Task: estimate the r²SCAN result for tetragonal Sr-Ir-Pt-In compound SrIr2PtIn4 (P4/mmm, #123).
Answer: volume 22.3 Å³ per atom

Task: estimate the r2SCAN+rVV10 result for hexagonal Ba3BO3As (P63/mmc, #194).
Answer: density 4.99 g/cm³, energy above competing phases -43 meV/atom and cohesive energy 5.65 eV/atom